At the HSE06 level, Pb on the Se site (site 2 of 3) in HfSe<sub>3</sub> (hafnium triselenide) (#11) (site fraction 1/24) shows a computed electronic gap between occupied and empty levels of 0.000 eV.

At the PBEsol+D3(BJ) level, Cl on the O site in Ba<sub>2</sub>CdPoO<sub>6</sub> (#225) (site fraction 1/24) (remark: doubtful: it includes the strain energy of another functional's geometry) shows a substitution energy of 0.82 eV.